- ScZr2In (#139): r2SCAN meta-GGA first-neighbor distance r(Sc–In) 3.09 angstrom, Zr–Zr nearest-neighbor distance 3.09 angstrom
- Sr3Ni2Cu2Sb4 (#164): r2SCAN+rVV10 first-neighbor distance r(Ni–Sb) 2.46 angstrom, first-neighbor distance r(Cu–Sb) 2.53 angstrom, first-neighbor distance r(Sr–Sb) 3.34 angstrom
- Cs3Sn4Cl12 (#229): r2SCAN+rVV10 first-neighbor distance r(Sn–Cl) 2.71 angstrom, first-neighbor distance r(Cs–Cl) 3.75 angstrom
- Sc4NiRu2 (#166): r2SCAN meta-GGA first-neighbor distance r(Sc–Ru) 2.70 angstrom, first-neighbor distance r(Sc–Ni) 2.76 angstrom
- HfTiZn (#107): r2SCAN meta-GGA first-neighbor distance r(Ti–Zn) 2.74 angstrom, first-neighbor distance r(Hf–Zn) 2.91 angstrom
- ZnNiAu2O6 (C2/c): r2SCAN+U first-neighbor distance r(Ni–O) 1.91 angstrom, first-neighbor distance r(Au–O) 1.92 angstrom, first-neighbor distance r(Zn–O) 1.94 angstrom
- CuAl (#51): r2SCAN meta-GGA first-neighbor distance r(Cu–Al) 2.56 angstrom
- Ni9InAl2 (#123): r2SCAN meta-GGA first-neighbor distance r(Ni–Al) 2.48 angstrom, Ni–Ni nearest-neighbor distance 2.48 angstrom, first-neighbor distance r(Ni–In) 2.54 angstrom
- Mn2N (#162): r2SCAN meta-GGA first-neighbor distance r(Mn–N) 2.02 angstrom
- RbBe4(BO3)3 (#62): r2SCAN meta-GGA first-neighbor distance r(B–O) 1.34 angstrom, first-neighbor distance r(Be–O) 1.58 angstrom, first-neighbor distance r(Rb–O) 2.99 angstrom
- Fr2ZnTiS4 (#70): r2SCAN+rVV10 first-neighbor distance r(Ti–S) 2.26 angstrom, first-neighbor distance r(Zn–S) 2.34 angstrom, first-neighbor distance r(Fr–S) 3.63 angstrom
- Li2Ti6O13 (#12): r2SCAN meta-GGA first-neighbor distance r(Ti–O) 1.77 angstrom, first-neighbor distance r(Li–O) 1.86 angstrom
- Hf2Zr2Pd (#12): r2SCAN meta-GGA first-neighbor distance r(Hf–Pd) 2.86 angstrom, first-neighbor distance r(Zr–Pd) 2.91 angstrom
- LaCu5 (#216): r2SCAN meta-GGA Cu–Cu nearest-neighbor distance 2.48 angstrom, first-neighbor distance r(La–Cu) 2.97 angstrom
- MgGa3Sn (#59): r2SCAN meta-GGA Ga–Ga nearest-neighbor distance 2.67 angstrom, first-neighbor distance r(Mg–Ga) 2.85 angstrom, first-neighbor distance r(Ga–Sn) 2.86 angstrom
- CuAu2GeTe4 (#82): r2SCAN+rVV10 first-neighbor distance r(Cu–Te) 2.53 angstrom, first-neighbor distance r(Ge–Te) 2.64 angstrom, first-neighbor distance r(Au–Te) 2.69 angstrom
- ScRhIrZn (#47): r2SCAN meta-GGA first-neighbor distance r(Ir–Zn) 2.67 angstrom, first-neighbor distance r(Sc–Rh) 2.67 angstrom
- Mn4Ni15Ga (#123): r2SCAN meta-GGA first-neighbor distance r(Ni–Ga) 2.49 angstrom, Ni–Ni nearest-neighbor distance 2.49 angstrom, first-neighbor distance r(Mn–Ni) 2.51 angstrom
- Ni15RhZn4 (P4/mmm): r2SCAN meta-GGA first-neighbor distance r(Ni–Zn) 2.48 angstrom, Ni–Ni nearest-neighbor distance 2.49 angstrom, first-neighbor distance r(Ni–Rh) 2.51 angstrom
- MgIrIn4 (#140): r2SCAN meta-GGA first-neighbor distance r(Mg–Ir) 2.69 angstrom, first-neighbor distance r(Ir–In) 2.87 angstrom
- BaCa2Ag2Sn2 (R-3m): r2SCAN meta-GGA first-neighbor distance r(Ag–Sn) 2.87 angstrom, first-neighbor distance r(Ca–Sn) 3.16 angstrom, first-neighbor distance r(Ba–Ag) 3.76 angstrom
- Na2TlAg3Br6 (C2/m): r2SCAN+rVV10 first-neighbor distance r(Ag–Br) 2.79 angstrom, first-neighbor distance r(Na–Br) 2.94 angstrom, first-neighbor distance r(Tl–Br) 3.16 angstrom
- Y5In2O2 (Imma): r2SCAN meta-GGA first-neighbor distance r(Y–O) 2.20 angstrom, first-neighbor distance r(Y–In) 3.12 angstrom
- C6H12N5NaO5 (#2): r2SCAN+rVV10 first-neighbor distance r(O–H) 0.98 angstrom, first-neighbor distance r(C–H) 1.08 angstrom, first-neighbor distance r(O–N) 1.31 angstrom, N–N nearest-neighbor distance 1.32 angstrom, first-neighbor distance r(C–N) 1.34 angstrom, C–C nearest-neighbor distance 1.37 angstrom